compound & space group & system & lab value & functional & result \\
\hline
KBaCeBiO$_{6}$ & F$\bar{4}$3m, #216 & - & - & r²SCAN & volumetric mass density 6.44 g/cm3; energy relative to competing phases 7 meV/atom; cohesive energy of the solid 5.03 eV/atom \\
TiSnF$_{8}$ & Cmmm, #65 & - & - & r²SCAN+rVV10 & formation energy -3.1 eV/atom \\
Cs$_{2}$CuTaSe$_{4}$ & Fddd, #70 & - & - & r²SCAN+rVV10 & volumetric mass density 5.20 g/cm3; cohesive energy of the solid 4.26 eV/atom \\
IrZn & P6$_{3}$/mmc, #194 & - & - & r²SCAN & K$_{0}$ 232 GPa \\
Tl$_{3}$TaO$_{4}$ & P2$_{1}$, #4 & - & - & the Bethe-Salpeter equation (on r²SCAN's bands) & E$_{b}$^BSE (lowest singlet exciton) 0.572 eV; first bright exciton energy above S$_{1}$ 12 meV; splitting between the lowest singlet and the first non-dark singlet 12 meV; total oscillator strength f$_{tot}$ of the first bright exciton 0.52 per nm³; oscillator strength of the first bright exciton along its strongest polarization direction 1.5 per nm³; singlet–triplet energy gap ΔE$_{ST}$ 238.6 meV \\
AgSbI6 & P-31c & - & - & r²SCAN+rVV10 & net spin moment 0.0 μB per atom \\
LiBaVS4 & P4/nbm & - & - & PBE & volume 28 Å³ per atom \\
Cs2Cr3SbTe2 & Amm2 & - & - & r²SCAN & volume 33 Å³ per atom \\
spinel CdCr2Se4 & Fd-3m & - & saturation moment per atom = 0.803 μB (spinel) & PBE & net spin moment 0.9 μB per atom \\
Ra$_{2}$AgO$_{3}$ & Immm, #71 & - & - & r²SCAN & volumetric mass density 8.58 g/cm3; energy relative to competing phases -54 meV/atom; cohesive energy of the solid 4.29 eV/atom; N(E$_{F}$) 0.10 per eV per atom \\
NiFeO(PO4) & C2/c & transition: Néel & - & r²SCAN linear response, mean field & Néel temperature in the mean-field approximation (linear response) 512 K \\
RbFe$_{2}$Cl$_{2}$F$_{5}$ & P4/mbm, #127 & - & - & r²SCAN+rVV10 & K$_{0}$ 34 GPa \\